Calculated properties

| formula | space group | system | theory | remark | result |
|---|---|---|---|---|---|
| Mo | Im-3m, No. 229 | B-N pair (interstitial B and interstitial N), 108-site cell, d(B–N) = 2.45 Å, 1 host neighbor in common, CN(B–Mo) = 6, CN(N–Mo) = 4 | r2SCAN | - | relaxation volume difference ΔΩ_rel (pair minus sum of isolated defects) -0.3 Å^3; maximum displacement d_max of the host atoms 0.55 Å; q_Bader(B) -0.91 e; nearest B–Mo separation 1.97 Å; q_Bader(N) -1.45 e; nearest N–Mo separation 1.92 Å |
| gaseous MoO3 | - | name: molybdenum trioxide | B2GP-PLYP-D3(BJ)//ωB97X-D3(BJ) | this method's mean absolute error is over its lab check's limit | EA_ad 2.91 eV |
| hydroxylated alpha-phase Al2O3 (0001) with 15.3 × 10¹⁴ bridging OH groups per cm² | - | N atom (in a molecule with no bond to the surface; bonded to 2 C and Hf; accepting an H bond from O; one of 4 alike) of intact adsorbed Hf(NEtMe)4, at a coverage of 0.73/nm² | r2SCAN on r2SCAN+rVV10 geometries | - | ground-state partial charge on N from Bader analysis -1.30 e; QTAIM charge of N in the presence of the core hole, including the hole's charge -1.20 e; Bader electron gain ΔN of the adsorbate in response to core ionization (overestimates the transferred charge) 0.07; max–min spread in initial-state N 1s chemical shifts among like atoms 0.20 eV |
| HfO2:Al,Mo (12.5 and 6.25 cat%, respectively) in the monoclinic P21/c phase | - | zero external stress, random alloy modelled by one Hf26Al4Mo2O64 SQS | LDA | not checked against measurements | energy difference from the polar Pca2_1 phase, E − E(Pca2_1) -64.5 meV per formula unit |
| amorphous gallium zinc oxide with an atomic Ga:Zn ratio of 5:1 | - | O atom (neighbours Ga at 1.85 Å (which has 4 O), Ga at 1.92 Å (4 O), Ga at 1.97 Å (4 O); 1.42 Å from the defect) at an O vacancy (charge +2; the missing O was bonded to 3 Ga; nearest metals Ga at 2.0 Å, Ga at 2.2 Å, Ga at 2.2 Å, Ga at 3.1 Å and Ga at 3.6 Å), 1 eV line broadening, absolute energy scale set by the measured peak of ZnO | r2SCAN with a full core hole | such values missed their lab check; a learned potential made the glass | rising-edge energy at 0.25 Mb in the O K-edge absorption spectrum 532.91 eV; spectral centroid E_c of the oxygen K-edge absorption in the range 528 to 548 eV 538.80 eV; position of the 1st of 3 absorption peaks at the O K edge 534.4 eV; photon energy of O K-edge absorption peak 2 of 3 539.4 eV; oxygen K-edge NEXAFS peak position (3rd peak out of 3) 541.2 eV |
| wet-chemical Si-Ge bond oxidation in SiGe (Si(OH)3-GeH3 cluster) by aqueous H2O2 containing HCl | - | microsolvated by 3 additional waters, 1 M etchant with its components preassociated, oxidation via a stepwise route | ωB97M-V/C-PCM//B3LYP-D4 | this method missed its lab check; ωB97M-V's barriers for Ge and SiGe are far above those from measured etch rates | effective activation Gibbs energy at 25 °C (maximum rise above the lowest preceding minimum, reactants included) 87.4 kJ/mol; common logarithm of the transition-state theory (TST) rate per bond per second with 1 molar pre-associated etchant at 25 °C -2.5 |
| wurtzite AlN | - | Pd substitutional on Al, defects of charge -3 at 1×10²⁰ cm⁻³, no scattering by free electrons or holes, mean over crystal directions | HSE06 (partly with r2SCAN force constants) + T-matrix and Boltzmann transport | the same calculation in r2SCAN missed its lab check on dopants that give free carriers; the defect's scattering is probably a little low; from a small supercell, whose images affect the defect strongly; rough, as an atom is too loosely held to be harmonic | κ_ph at 300 K for a 20 nm phonon-boundary scattering length 24.5 W/m-K; κ_ph at 300 K for a 100 nm phonon-boundary scattering length 45.7 W/m-K; κ_ph at 300 K for a 1000 nm phonon-boundary scattering length 69.7 W/m-K |
| Ta monomer on Rh(110) | - | - | PBEsol | the same calculation in r2SCAN+rVV10 missed its lab check on metal adatoms; the adatom is metastable, as it's lower once it enters or rearranges the surface | energy change on adsorbing an isolated atom on the surface (negative if bound) -9.478 eV |
| amorphous phase of In-Ga-Zn-O with 5:1:6 cation stoichiometry | - | O atom (bonded to 1 In, 1 Ga and 1 Zn; 2.31 Å from the defect) at interstitial H (charge +1; as a hydroxyl; nearest metals In at 2.6 Å, In at 2.7 Å, In at 2.7 Å, Zn at 2.9 Å and Ga at 2.9 Å) | r2SCAN | such values missed their lab check; a learned potential made the glass; includes a lasting rearrangement of the glass | C_Q (e²qQ/h) of ¹⁷O 4.18 MHz; EFG tensor asymmetry 0.03 |
| wurtzite Al0.67Sc0.33N with Zn on 2.08% of the cation sites and O on 2.08% of the anion sites | - | stress-free, one quasi-random Al31Sc16ZnN47O cell, uniform polarization reversal through the layered hexagonal structure | r2SCAN | - | P_s along c (ΔP/2) 109.1 μC/cm2 |
| B substituting for Si at the B20 CoSi(001)/N-terminated TiN(111) coincidence interface | - | one solute atom per 1.15 nm², with TiN strained 1.5% and -2.4% to fit a 6:15 surface-cell match at 0° rotation | r2SCAN | not checked against measurements; an idealized interface, with no sites tried inside the TiN; r2SCAN probably overstates its magnetism; may not be fully relaxed; the host has moments that may be an artifact; the interface was relaxed in a higher electronic state | energy of segregation to the TiN free surface created by fracture, from a substitutional site in bulk CoSi (negative if exothermic) -1.35 eV |
| HfO2 | - | recoiling Hf atom, monoclinic baddeleyite structure, axes a < b < c, β = 99°, bonded to 7 O, 192-atom cell at 0 K, kicked along [-1 -0.09 0.02], 47° from pointing at a bonded neighbour, on a line that passes 0.8 Å from the O atom 3.5 Å ahead | r2SCAN molecular dynamics | this method missed its lab check in oxides; from the kinematics of one head-on collision with a free atom | threshold H ion energy for any lasting displacement damage 2200 eV; threshold He ion energy for any lasting displacement damage 572 eV; threshold B ion energy for any lasting displacement damage 228 eV; threshold F ion energy for any lasting displacement damage 141 eV; threshold Ar ion energy for any lasting displacement damage 82.1 eV; threshold As ion energy for any lasting displacement damage 58.9 eV |
| Cl substitution for Al at the coincidence-lattice interface between IrAl(110) and O-terminated α-quartz SiO2(0001) | - | one solute atom per 1.27 nm², with SiO2 strained 1.4% and -0.6% to fit a 10:6 surface-cell match at 0° rotation | r2SCAN | not checked against measurements; an idealized interface, with no sites tried inside the SiO2; the partner has distorted; the host has moments that may be an artifact; a lower, rearranged form isn't counted; the conductor would break within itself first; the fracture surfaces are metastable; the bare oxygen-rich face may have a lower form | E_seg^FS, substitutional solute from bulk IrAl to the IrAl fracture surface (negative = bound) -7.13 eV |
| HfC | Fm-3m, No. 225 | dissolved Pt, rich limits from the elemental reference phases or the onset of spontaneous vacancy formation, neglecting secondary compound phases | optB86b-vdW on r2SCAN geometries | the same calculation in r2SCAN missed its lab check; this route is in doubt | Q (V_Hf mechanism, equilibrium, Hf-rich, from the most stable site) 13.80 eV; equilibrium activation energy for diffusion by the Hf vacancy mechanism, relative to its most stable site (C-rich limit) 10.53 eV |
| bare Ta(110) | - | ordered monolayer of the phosphonic acid C10H6F17O3P (R-PO(OH)2 → RPO3* + H2, R = 1H,1H,2H,2H-perfluorodecyl), 2.61 molecules per nm², 1 per cell | r2SCAN+rVV10 on rev-vdW-DF2 geometries | not checked against measurements | reaction energy per molecule relative to the uncoated surface and gas-phase molecules (negative = favorable) -5.02 eV; surface work function prior to functionalisation 5.02 eV |
| TaC | Fm-3m, No. 225 | He trapped at a vacancy of Ta, He in 6-fold C coordination | r2SCAN | - | q_Bader(He) -0.07 e; Bader atomic volume of helium 5.0 Å^3 |
| first intermediate in the aqueous cleavage of the Si-N bond of Si(NHSiH3)(NH2)2-NH2 (a cluster model of silicon nitride) by OH⁻ with N(CH3)4⁺ | - | 3 further explicit waters, etchant at 1 mol/L, its parts already together, associative path; at this point: adduct | ωB97M-V/SMD//B3LYP-D4 | - | Wiberg bond order (WBO) of the silicon–nitrogen bond to the leaving group 0.77; IAO-derived charge of the silicon center 1.69 e; IAO-derived partial atomic charge on the N being displaced -1.03 e; Si-O WBO (newly formed bond) 0.47 |
| formation of the loosely bound complex WF4(AsH3)⁻ and a free O atom by DEA to WOF4(AsH3) in the gas phase | - | - | CCSD(T)//ωB97X-D3(BJ) | not checked against measurements; some of this molecule's thresholds have a large triples correction | thermochemical threshold E_th(0 K) 5.28 eV |
| substitutional As on the Ga site near the As-terminated GaAs(001) surface covered with Al2O3 | - | d = 2.5 Å from interface 2 into GaAs, bottom As-terminated (001) face of GaAs facing Al2O3, 4-fold As coordination | HISS | one site in one model; the same calculation in HSE06 missed its lab check | effective electron correlation energy, U_eff, of the defect in charge state +1 0.09 eV |
| Al3Pd2 | P-3m1, No. 164 | free-standing 0.21 nm thick (11-20) film, 1 monolayer, 300 K, transport along [0001] | r2SCAN | not checked against measurements | G_ball/W (ΔE_F = -0.2 eV) 3.25 G₀/nm; G_ball/W (ΔE_F = -0.1 eV) 3.48 G₀/nm; G_ball/W (ΔE_F = +0.1 eV) 3.88 G₀/nm; G_ball/W (ΔE_F = +0.2 eV) 3.56 G₀/nm |
| ring-opening step cyclo[CCCHCHCH]* → CHCHCCCH* on Co/Si-terminated CoSi2(110) | - | - | r2SCAN+rVV10//rev-vdW-DF2 | the same calculation in rev-vdW-DF2 missed its lab check; the surface itself rearranges; the barrier may be far too high, as the path may not begin at the reactant's lowest pose | energy barrier for the surface reaction from the adsorbed initial state 1.84 eV |
| WSi2 | I4/mmm | Cd migration by the vacancy mechanism, on Si's site, paired with a vacancy of Si | r2SCAN | not checked against measurements; activation energies built on it missed their lab check | in-plane migration barrier, (001) plane 0.84 eV; E_m (3D), upper bound 1.69 eV; highest transition-state energy among the impurity hops, referenced to the ground-state impurity–vacancy complex 0.51 eV |
| hafnon (HfSiO4) | - | Co substitutional on Hf, charge -2, spin 3/2, about Cs symmetry, nucleus: Co with 6 O at 2.05 to 2.33 Å, part of the defect and with the most spin | DD-PBE0 on HSE06 geometries | transition-metal guests' couplings missed their lab check; the orbital term is left out, and may be large | one-third of the trace of the ⁵⁹Co hyperfine tensor -178 MHz; ⁵⁹Co anisotropic HFCC T (A_∥ = a_iso + 2T) -12.2 MHz |
| vanadium-doped SiGe (F-43m) with a dopant concentration of 7.3×10²⁰ atoms/cm³ (3.12% of the germanium replaced) | - | periodically doped ordered alloy, neutral impurities, r2SCAN cell parameters from before doping, excluding SOC | HSE06 on r2SCAN geometries | this method missed its lab check | hole optical effective mass 0.436 m_e; plasma energy E_p without background dielectric screening 1.52 eV |